DFT results

Crystal	Space group	System	Functional	Remark	Result
CHOH coadsorbed with acac on Ir(211) (acac preadsorbed at 1.6 nm⁻²)	-	1.82 nm² cell, acac: acetylacetonate	r2SCAN+rVV10//rev-vdW-DF2	the same calculation in rev-vdW-DF2 missed its lab check on clean surfaces; the layer has a lower arrangement that the search missed; the search may have missed a lower arrangement of the layer	formation energy E<sub>f</sub> with respect to gaseous CH<sub>4</sub>, H<sub>2</sub>O and H<sub>2</sub> 0.47 eV
reaction Al(N(CH3)2)2(Cp)* → Al(N(CH3)2)2* + (Cp)* on Al/Cu-terminated η2-CuAl(001) (axes b < c < a)	-	-	harmonic transition-state theory on rev-vdW-DF2	this method missed its lab check on barriers; an adsorbate's ring lies on the surface, and has nearly left its metal; the barrier may be too low, as DFT didn't follow the whole path	log10 of the forward rate constant in s⁻¹ at 200 °C 5.8; log10 of the forward rate constant in s⁻¹ at 300 °C 7.3; log10 of the forward rate constant in s⁻¹ at 400 °C 8.4
amorphous multicomponent oxide with In, Ga and Zn cations in a mole ratio of 4:1:1	-	In atom (bonded to 5 O; 3.47 Å from the defect) at interstitial H (charge -1; as H on metal; nearest metals In at 1.8 Å, In at 3.1 Å, In at 3.4 Å, In at 3.5 Å and In at 3.5 Å)	DFT-r2SCAN	not checked against measurements; a learned potential made the glass; usually not the lowest form at this charge; without the cell's charged background, about 0.2 eV higher per unit of positive charge; with the core hole its sign may differ	initial-state In 1s core-level binding energy shift relative to the In average in the defect-free film -0.21 eV; In 1s binding energy shift without final-state effects, relative to the same atom in the absence of the defect -0.05 eV
reaction Al(C2H5)2(dmap)* → Al(C2H5)(dmap)* + C2H5* on Al-terminated θ-CuAl2(001)	-	dmap: 1-dimethylamino-2-propoxide	harmonic transition-state theory on RPBE//rev-vdW-DF2	-	log10 of the forward rate constant in s⁻¹ at 200 °C 7.3; log10 of the forward rate constant in s⁻¹ at 300 °C 8.2; log10 of the forward rate constant in s⁻¹ at 400 °C 8.9; log₁₀(k_−1/s⁻¹), reverse step, per site with θ = 1 for each reacting adsorbate, T = 300 °C 2.7; log10 of the reactive sticking coefficient at 300 °C -10.0
chlorinated monoclinic HfO2(-111), with 2.3 terminal Cl and 6.9 bridging Cl per nm²	-	one impact of a neutral 15 eV Ar atom, incident along the normal, aimed at a point 0.1 Å from the middle of the widest gap between the top atoms, on a line that passes 0.14 Å from O 0.6 Å below the top and 1.89 Å from Hf 0.1 Å below the top, slab at 0 K, at the moment of the greatest force on the projectile	r2SCAN molecular dynamics	the total energy wasn't well conserved; one trajectory, not a mean	kinetic energy carried by the projectile 2.46 eV
transition state 2 of the Sn(OH)-OSnOH + HF<sub>2</sub>⁻ reaction in aqueous solution (Sn–O scission, cluster model of SnO)	-	3 further explicit waters, etchant at 1 mol/L, a path on which the metal first binds the new group; at this point: Sn-F forms and Sn-O breaks	B3LYP-D4/C-PCM	-	distance between the central Sn and the leaving O 2.162 angstrom; modulus of the imaginary frequency ω<sub>i</sub> 60 cm-1; Sn-F distance (forming bond) 3.001 angstrom; ∠(incoming group···central atom–leaving group) 57 deg
solid In(C4H10NO)(Me)2 (C4H10NO has SMILES CNCCC[O-])	-	molecular crystal, space group P21, Z = 2 per primitive cell, hypothetical packing taken from the Ga analogue	r2SCAN+rVV10//rev-vdW-DF2	the same calculation in rev-vdW-DF2 missed its lab check on differences between like compounds; melting and decomposition are ignored; the real compound may be bridged, and far less volatile	decadic logarithm of the saturation pressure p<sub>sat</sub> in Pa at 100 °C -0.4
amorphous Ta2O5 with 4.7 OH per nm²	-	etch step *Ta + *OH + HF(g) + H2O(g) → *Ta-F + H2O(g) + H2O(g) (HF turning OH into H2O, with H2O as the proton's relay), at a site with one Ta that starts bonded to O at 1.88, O at 1.89, O at 1.90, O at 1.91 and O at 2.05 Å, 1.27 nm² cell	r2SCAN+rVV10	one patch of a glass that a learned potential made; the surface is metastable, as it has a lower form	post-reaction outward dipole of the simulation cell minus that of the pre-reaction surface (any gas-phase product excluded) -0.29 e Å
O vacancy near the a-HfO<sub>2</sub>/monolayer-MoS<sub>2</sub> interface	-	3.1 Å into the amorphous HfO2 from interface 1, total charge +2, reaction: among the atoms of H in the O vacancy + H on a nearby anion, a step that breaks O-H and forms Hf-H, O-H and O-H	HISS	one path at one site in one model; not checked against measurements	reaction energy ΔE<sub>r</sub> (E<sub>FS</sub> − E<sub>IS</sub>) 0.36 eV
wurtzite zinc(II) oxide	-	defect pair of an interstitial lithium atom and sodium at the zinc position (Li<sub>i</sub>–Na<sub>Zn</sub>), charge 0, Cs symmetry, local vibrational mode: the highest of 2	DFT-r2SCAN	its lab check passed, but had no case like this; the structure may be metastable in r2SCAN	isotope shift Δω of the harmonic mode frequency for the ⁶Li defect relative to the ⁷Li defect 35.4 cm-1
Ga-Zn-O in the amorphous phase (Ga:Zn at. ratio 1:5)	-	Zn atom (bonded to 4 O; to 5 O without the defect; 2.29 Å from the defect) at an O vacancy with one H 2.4 Å away (charge -1; as H on metal; the missing O was bonded to 4 Zn; the metals nearest to the vacant site are Zn at 1.6 Å, Zn at 1.6 Å, Zn at 1.8 Å, Zn at 2.3 Å and Zn at 3.2 Å)	HSE06 on r2SCAN geometries	such values missed their lab check; a learned potential made the glass; the structure isn't a minimum in HSE06; it may ionize in a larger cell; metals trap two of the electrons, and in HSE06 such forms are almost never as stable as charge +1	⁶⁷Zn C_Q 17.2 MHz
monoclinic zirconium oxide	No. 14	defect pair of nitrogen at the oxygen position and chlorine at the oxygen position (N<sub>O</sub>–Cl<sub>O</sub>), charge +1, spin 1/2, on the O site with 3 Zr at a mean 2.09 Å and the O site with 3 Zr at a mean 2.09 Å, about C1 symmetry, nucleus: Zr with 5 O at 2.04 to 2.24 Å, 1 N at 2.16 Å and 1 Cl at 2.63 Å, 2.16 Å from the atom with the most spin	r2SCAN on HSE06 geometries	this charge is never the stable one; the isotropic part lacks core polarization; in a test radical the isotropic part was over 25% off the all-electron value	⁹¹Zr dipolar hyperfine term T (A∥ = a<sub>iso</sub> + 2T) -0.69 MHz